Simulation summary

[SevenNet-l3i5 (machine-learned potential)] CaOsO3 in I4/mcm (remark: without LO-TO splitting): maximum zone-center phonon frequency (no LO-TO splitting) = 720 cm-1
[PW91] HfPdSi4 in Amm2, at 4 GPa: electronic density of states near the Fermi level (within about 0.2 eV) = 0.469 states/eV per atom
[r2SCAN meta-GGA] MgHfTiO5 in Amm2, -3% biaxial strain in the (100) plane: computed band-gap energy = 3.6 eV
[DFT (PBEsol)] rock salt NaH: formation energy from the elements = -0.2 eV/atom [experimental value: formation enthalpy -56.3 kJ/mol (rock-salt, 298 K)]